Simulation summary

When the insertion channel of the gas-phase SiHCl + TaCl<sub>5</sub> reaction leading to Ta(SiHCl<sub>2</sub>)Cl<sub>4</sub> is calculated with ωB97X-D3(BJ) (remark: an atom bridges the metal and another atom in the product), the distance in the product between the formerly bonded Ta and Cl atoms is 4.09 Å, the MBO of the broken Ta–Cl bond in the product is 0.03, the interatomic distance R(Ta-Si) of the newly created bond in the product is 2.55 Å, the product Mayer bond order for the newly created Ta–Si bond is 0.86, the interatomic distance R(Si-Cl) of the newly created bond in the product is 2.04 Å and the product Mayer bond order for the newly created Si–Cl bond is 1.20.

When the pre-reaction complex for the gas-phase abstraction reaction TaCl<sub>5</sub> + GeH<sub>3</sub> → TaCl<sub>4</sub> + GeH<sub>3</sub>Cl (multiplicity = 2) is calculated with ωB97X-D3(BJ), the d(Ta–Cl) for the bond broken by the reaction is 2.34 Å, the Mayer bond order of the reaction's scissile Ta–Cl bond is 1.07, the Ge-Cl internuclear distance for the bond formed in going from reactants to products is 3.13 Å and the Ge-Cl Mayer bond order (bond formed by the reaction) is 0.07.